DD-RSH-CAM gives copper at an interstitial site (Cu_i) in MgZnSe2 in P-4m2 (an ordered alloy) a minimum Cu–Se interatomic distance in charge state +2 of 2.42 Å, a minimum Cu–Se interatomic distance in charge state +1 of 2.48 Å and a minimum Cu–Se interatomic distance in charge state -1 of 2.36 Å.